[optB86b-vdW on r²SCAN geometries] V2N (P-31m), Cd migration by the vacancy mechanism, on V's site, paired with a vacancy of V (remark: not checked against measurements; activation energies built on it missed their lab check): migration barrier (in all three dimensions) = 2.89 eV, top of the highest hop in which the guest moves (above the lowest guest-vacancy pair) = 1.20 eV